Simulation summary

| formula | symmetry | method | electric field gradient V_zz at Cu [×10²¹ V/m²] | (V_xx − V_yy)/V_zz at the Cu site | magnitude of C_Q(Cu) [MHz] | highest Cu NQR frequency [MHz] |
|---|---|---|---|---|---|---|
| Cu₂PdO₄ | C2/m | r²SCAN+U | 17.1 | 0.18 | 90.7 | 45.6 |